Calculated properties

ωB97X-D3(BJ) gives the gas-phase reaction WF6 + SiH3NHSiH3 → W(N(SiH3)2)F5 + HF (second reactant: a molecular model of an imide bridge; surface modeled: silicon nitride) a length of the first reactant's tungsten–fluorine bond undergoing reaction of 1.84 Å, a first-reactant Mayer bond order for the W–F bond that undergoes reaction of 1.09, a first reactant's Hirshfeld charge on tungsten of 0.99 e, a length of the reacting H–N bond in the second reactant of 1.01 Å and a Mayer bond index for the H-N bond that reacts in the second reactant of 0.91. ωB97X-D3(BJ) predicts that the transition state of the gas-phase protolysis WF6 + N2H4 → W(NH2NH)F5 + HF (singlet path) has a length of the breaking W–F bond of 2.52 Å, a Mayer bond order for the W-F bond being cleaved of 0.24, a length of the breaking H–N bond of 1.55 Å, a Mayer bond order for the H-N bond being cleaved of 0.20, a r_W–N (forming bond) of 2.06 Å and a Mayer bond order of the forming W-N bond of 1.06. ωB97X-D3(BJ) predicts that the transition structure for forming WF5 and CH3F from WF6 and CH3 by gas-phase abstraction (doublet path) has a length of the breaking W–F bond of 1.91 Å, a Mayer bond order for the W-F bond being cleaved of 0.78, a r_C–F (forming bond) of 1.99 Å and a Mayer bond order of the forming C-F bond of 0.22. ωB97X-D3(BJ) gives the transition state of the gas-phase reaction WF6 + SiH3OSiOSiH3 → W(SiF(OSiH3)2)F5 (singlet path; second reactant: a molecular model of a twofold Si, which is a silylene; surface modeled: silica) a length of the breaking W–F bond of 1.93 Å, a Mayer bond order for the W-F bond being cleaved of 0.85, a r_W–Si (forming bond) of 2.59 Å, a Mayer bond order of the forming W-Si bond of 0.78, a r_Si–F (forming bond) of 2.54 Å and a Mayer bond order of the forming Si-F bond of 0.10. ωB97X-D3(BJ) gives the gas-phase ligand exchange WF6 + TiCl4 → WClF5 + TiCl3F a length of the first reactant's tungsten–fluorine bond undergoing reaction of 1.84 Å, a first-reactant Mayer bond order for the W–F bond that undergoes reaction of 1.09, a first reactant's Hirshfeld charge on tungsten of 0.99 e, a length of the reacting Ti–Cl bond in the second reactant of 2.16 Å, a Mayer bond index for the Ti-Cl bond that reacts in the second reactant of 1.20 and a Ti Hirshfeld charge (reactant 2) of 0.42 e. ωB97X-D3(BJ) gives the post-reaction complex in the gas-phase reaction of WF6 with SiH(NH2)3 to give WHF5 and SiF(NH2)3 (singlet; second reactant: a molecular model of a hydride on nitride; surface modeled: silicon nitride) a distance between the W and F atoms whose bond is broken in the reaction of 3.82 Å, a W-F Mayer bond order (bond broken by the reaction) of 0.00, a distance between the Si and H atoms whose bond is broken in the reaction of 2.59 Å, a Si-H Mayer bond order (bond broken by the reaction) of 0.00, a W-H bond distance (bond that forms during the reaction) of 1.68 Å and a MBO(W–H) for the bond formed during the reaction of 0.94. ωB97X-D3(BJ) predicts that the gas-phase reaction of WF6 with Al(N(CH3)2)3 giving W(N(CH3)2)F5 and Al(N(CH3)2)2F by ligand exchange has a length of the first reactant's tungsten–fluorine bond undergoing reaction of 1.84 Å, a first-reactant Mayer bond order for the W–F bond that undergoes reaction of 1.09, a first reactant's Hirshfeld charge on tungsten of 0.99 e, a length of the reacting Al–N bond in the second reactant of 1.78 Å, a Mayer bond index for the Al-N bond that reacts in the second reactant of 1.11 and an Al Hirshfeld charge (reactant 2) of 0.58 e. PBE0-D3(BJ) gives gaseous WF2Cl4 a central-atom-to-ligand W-F distance of 1.839 Å, a central-atom-to-ligand W-Cl distance of 2.277 Å, an intrinsic atomic orbital charge on the central W of 1.72 e and a Bader charge of the central W atom of 2.94 e. ωB97X-D3(BJ) gives the post-reaction complex of the ligand exchange WF6 + Al(CH3)2Cl → WClF5 + Al(CH3)2F in the gas phase (singlet) a distance between the W and F atoms whose bond is broken in the reaction of 2.11 Å, a W-F Mayer bond order (bond broken by the reaction) of 0.48, a distance between the Al and Cl atoms whose bond is broken in the reaction of 3.63 Å, an Al-Cl Mayer bond order (bond broken by the reaction) of 0.00, a W-Cl bond distance (bond that forms during the reaction) of 2.25 Å and a MBO(W–Cl) for the bond formed during the reaction of 1.28. ωB97X-D3(BJ) predicts that the gas-phase reaction WF6 + HOSiH2OSiH2OH → W(OSiH2OSiH2OH)F5 + HF (second reactant: a molecular model of a pair of neighbouring silanols; surface modeled: silica) has a length of the first reactant's tungsten–fluorine bond undergoing reaction of 1.84 Å, a first-reactant Mayer bond order for the W–F bond that undergoes reaction of 1.09, a first reactant's Hirshfeld charge on tungsten of 0.99 e, a length of the reacting H–O bond in the second reactant of 0.97 Å and a Mayer bond index for the H-O bond that reacts in the second reactant of 0.93. ωB97X-D3(BJ) predicts that the insertion reaction WF6 + SiH2 → W(SiH2F)F5 in the gas phase has an internuclear distance R(W-F) of the ruptured bond in the reaction product of 3.47 Å, a W-F Mayer BO (cleaved bond, product) of 0.02, a W–Si internuclear separation for the product's new bond of 2.54 Å, a product Mayer bond order for the newly created W–Si bond of 0.92, a Si–F internuclear separation for the product's new bond of 1.60 Å and a product Mayer bond order for the newly created Si–F bond of 1.11. ωB97X-D3(BJ) predicts that the reactant-side complex (gas-phase ligand exchange, WF6 + AlH(CH3)2 → WHF5 + Al(CH3)2F) (singlet) has a distance between the W and F atoms whose bond is broken in the reaction of 1.88 Å, a W-F Mayer bond order (bond broken by the reaction) of 0.87, a distance between the Al and H atoms whose bond is broken in the reaction of 1.60 Å, an Al-H Mayer bond order (bond broken by the reaction) of 0.94, a W-H bond distance (bond that forms during the reaction) of 3.97 Å and a MBO(W–H) for the bond formed during the reaction of 0.00. ωB97X-D3(BJ) predicts that the homogeneous gas reaction in which WOF4 and SiH2Cl2 swap ligands to yield WOClF3 and SiH2ClF has a length of the first reactant's tungsten–fluorine bond undergoing reaction of 1.85 Å, a first-reactant Mayer bond order for the W–F bond that undergoes reaction of 1.02, a first reactant's Hirshfeld charge on tungsten of 1.01 e, a length of the reacting Si–Cl bond in the second reactant of 2.04 Å, a Mayer bond index for the Si-Cl bond that reacts in the second reactant of 1.18 and a Si Hirshfeld charge (reactant 2) of 0.35 e. ωB97X-D3(BJ) gives an intermediate in the gas-phase formation of WOClF3 and AlCl2F from WOF4 and AlCl3 via ligand exchange (singlet, with both the old and the new bonds) a distance between the W and F atoms whose bond is broken in the reaction of 2.22 Å, a W-F Mayer bond order (bond broken by the reaction) of 0.27, a distance between the Al and Cl atoms whose bond is broken in the reaction of 2.29 Å, an Al-Cl Mayer bond order (bond broken by the reaction) of 0.63, a W-Cl bond distance (bond that forms during the reaction) of 2.46 Å and a MBO(W–Cl) for the bond formed during the reaction of 0.64. ωB97X-D3(BJ) gives gaseous WF2Cl (name: chlorodifluorotungsten) a centre-to-ligand W–F distance of 1.869 Å, a W–Cl separation of 2.259 Å, a smallest angle subtended at tungsten by its chlorine and fluorine neighbours of 120 deg, a largest ∠Cl–W–F of 121 deg and a bond angle ∠(F–W–F) of 119 deg. ωB97X-D3(BJ) predicts that the transition state of the gas-phase ligand exchange WOF4 + SiH2Cl2 → WOClF3 + SiH2ClF (singlet path) has a length of the breaking W–F bond of 2.19 Å, a Mayer bond order for the W-F bond being cleaved of 0.30, a length of the breaking Si–Cl bond of 2.41 Å, a Mayer bond order for the Si-Cl bond being cleaved of 0.56, a r_W–Cl (forming bond) of 2.42 Å and a Mayer bond order of the forming W-Cl bond of 0.69. ωB97X-D3(BJ) gives the post-reaction complex of the ligand exchange WF6 + Zn(C2H5)2 → W(C2H5)F5 + Zn(C2H5)F in the gas phase (singlet) a distance between the W and F atoms whose bond is broken in the reaction of 2.02 Å, a W-F Mayer bond order (bond broken by the reaction) of 0.57, a distance between the Zn and C atoms whose bond is broken in the reaction of 4.60 Å, a Zn-C Mayer bond order (bond broken by the reaction) of 0.00, a W-C bond distance (bond that forms during the reaction) of 2.14 Å and a MBO(W–C) for the bond formed during the reaction of 1.03. ωB97X-D3(BJ) predicts that the gas-phase reaction WF6 + Si(OOH)(OSiH3)3 → W(OOSi(OSiH3)3)F5 + HF (second reactant: a molecular model of a hydroperoxide; surface modeled: silica) has a length of the first reactant's tungsten–fluorine bond undergoing reaction of 1.84 Å, a first-reactant Mayer bond order for the W–F bond that undergoes reaction of 1.09, a first reactant's Hirshfeld charge on tungsten of 0.99 e, a length of the reacting H–O bond in the second reactant of 0.97 Å and a Mayer bond index for the H-O bond that reacts in the second reactant of 0.96. ωB97X-D3(BJ) gives the transition state of the gas-phase reaction WF6 + Si(NH2)4 → W(NH2)F5 + SiF(NH2)3 (singlet path; second reactant: a molecular model of an amino group; surface modeled: silicon nitride) a length of the breaking W–F bond of 2.03 Å, a Mayer bond order for the W-F bond being cleaved of 0.59, a length of the breaking Si–N bond of 1.94 Å, a Mayer bond order for the Si-N bond being cleaved of 0.74, a r_W–N (forming bond) of 2.15 Å and a Mayer bond order of the forming W-N bond of 0.73. ωB97X-D3(BJ) gives the reactant complex of the gas-phase abstraction WF6 + H → WF5 + HF (doublet) a distance between the W and F atoms whose bond is broken in the reaction of 1.84 Å, a W-F Mayer bond order (bond broken by the reaction) of 1.09, a H-F bond distance (bond that forms during the reaction) of 3.45 Å and a MBO(H–F) for the bond formed during the reaction of 0.00. ωB97X-D3(BJ) predicts that gaseous WF6 (name: tungsten hexafluoride) has a centre-to-ligand W–F distance of 1.835 Å, a F-W-F bond angle (min.) of 90 deg and a widest angle at tungsten between two W–F bonds of 180 deg. ωB97X-D3(BJ) predicts that the homogeneous gas reaction in which WF6 and Al(CH3)3 swap ligands to yield W(CH3)F5 and Al(CH3)2F has a length of the first reactant's tungsten–fluorine bond undergoing reaction of 1.84 Å, a first-reactant Mayer bond order for the W–F bond that undergoes reaction of 1.09, a first reactant's Hirshfeld charge on tungsten of 0.99 e, a length of the reacting Al–C bond in the second reactant of 1.96 Å, a Mayer bond index for the Al-C bond that reacts in the second reactant of 1.05 and an Al Hirshfeld charge (reactant 2) of 0.59 e. ωB97X-D3(BJ) predicts that an intermediate in the gas-phase formation of WClF5 and BCl2F from WF6 and BCl3 via ligand exchange (singlet, with both the old and the new bonds) has a distance between the W and F atoms whose bond is broken in the reaction of 2.19 Å, a W-F Mayer bond order (bond broken by the reaction) of 0.37, a distance between the B and Cl atoms whose bond is broken in the reaction of 1.97 Å, a B-Cl Mayer bond order (bond broken by the reaction) of 0.76, a W-Cl bond distance (bond that forms during the reaction) of 2.53 Å and a MBO(W–Cl) for the bond formed during the reaction of 0.64. ωB97X-D3(BJ) gives gas-phase abstraction from WF5 by atomic hydrogen to form WF4 and HF a length of the first reactant's tungsten–fluorine bond undergoing reaction of 1.84 Å, a first-reactant Mayer bond order for the W–F bond that undergoes reaction of 1.07 and a first reactant's Hirshfeld charge on tungsten of 0.94 e. ωB97X-D3(BJ) gives gaseous WF5(OtBu) (name: (tert-butoxo)pentafluorotungsten) a centre-to-ligand W–F distance of 1.852 Å, a W–O separation of 1.793 Å, a F-W-F bond angle (min.) of 87 deg, a widest angle at tungsten between two W–F bonds of 175 deg, a smallest angle subtended at tungsten by its fluorine and oxygen neighbours of 91 deg and a largest ∠F–W–O of 177 deg. ωB97X-V gives the post-reaction complex of the ligand exchange WOF4 + Al(CH3)3 → WO(CH3)F3 + Al(CH3)2F in the gas phase (singlet) a distance between the W and F atoms whose bond is broken in the reaction of 2.23 Å, a W-F Mayer bond order (bond broken by the reaction) of 0.29, a distance between the Al and C atoms whose bond is broken in the reaction of 4.56 Å, an Al-C Mayer bond order (bond broken by the reaction) of 0.00, a W-C bond distance (bond that forms during the reaction) of 2.10 Å and a MBO(W–C) for the bond formed during the reaction of 1.11. ωB97X-D3(BJ) predicts that the gas-phase reaction WF6 + Si(NH2)3 → WF5 + SiF(NH2)3 (second reactant: a molecular model of a K centre, which is a threefold Si with an unpaired electron; surface modeled: silicon nitride) has a length of the first reactant's tungsten–fluorine bond undergoing reaction of 1.84 Å, a first-reactant Mayer bond order for the W–F bond that undergoes reaction of 1.09 and a first reactant's Hirshfeld charge on tungsten of 0.99 e. ωB97X-D3(BJ) predicts that the homogeneous gas reaction in which WF6 and SiH2I2 swap ligands to yield WF5I and SiH2FI has a length of the first reactant's tungsten–fluorine bond undergoing reaction of 1.84 Å, a first-reactant Mayer bond order for the W–F bond that undergoes reaction of 1.09, a first reactant's Hirshfeld charge on tungsten of 0.99 e, a length of the reacting Si–I bond in the second reactant of 2.41 Å, a Mayer bond index for the Si-I bond that reacts in the second reactant of 1.18 and a Si Hirshfeld charge (reactant 2) of 0.24 e. ωB97X-D3(BJ) gives gaseous WF3 (name: tungsten trifluoride) (remark: a ground state's spin is unsure) a centre-to-ligand W–F distance of 1.874 Å and a bond angle ∠(F–W–F) of 120 deg. ωB97X-D3(BJ) predicts that the activated complex through which WF6 and SiH2I2 exchange ligands in the gas phase to form WF5I and SiH2FI (singlet path) has a length of the breaking W–F bond of 2.18 Å, a Mayer bond order for the W-F bond being cleaved of 0.36, a length of the breaking Si–I bond of 2.71 Å, a Mayer bond order for the Si-I bond being cleaved of 0.62, a r_W–I (forming bond) of 2.80 Å and a Mayer bond order of the forming W-I bond of 0.75. ωB97X-D3(BJ) predicts that gaseous WF3⁻ (triplet, anion of: tungsten trifluoride) has a centre-to-ligand W–F distance of 1.907 Å and a bond angle ∠(F–W–F) of 120 deg.